Simulation summary

ordered Ta₀.₈Nb₀.₂ (001) (#87), t_film = 6.6 Å | HISS (remark: doubtful: it includes the strain energy of another functional's geometry) | γ_surf 2.9 J/m^2
CaRuCoSi₂ (100) (#119), t_film = 8.0 Å | r2SCAN | γ_surf 2.0 J/m^2
Co₂AgCu (11-20) (#166), t_film = 5.2 Å | PET-OMat-S (machine-learned potential) | γ_surf 1.4 J/m^2
NbPtPd₄ (100) (#65), t_film = 3.9 Å | HSE06 (remark: doubtful: it includes the strain energy of another functional's geometry) | γ_surf 1.8 J/m^2
FeCoNi3 (I4mm), (100) surface, 4.9 Å film | PBEsol (remark: doubtful: the cells may differ in a second way, such as a distortion that only some of them made, so their differences needn't come from the stated change) | γ_surf 2.8 J/m^2
Sc₄Pt₂Ag (0001) (#166), t_film = 14.8 Å | SevenNet-l3i5 (machine-learned potential) | γ_surf 0.8 J/m^2
ScAgZn2 (Fm-3m), (110) surface, 18.0 Å film | PET-OMat-S (machine-learned potential) | γ_surf 1.1 J/m^2
CsKO (001) (#12), t_film = 13.5 Å | LDA (remark: doubtful: it includes the strain energy of another functional's geometry) | γ_surf 0.3 J/m^2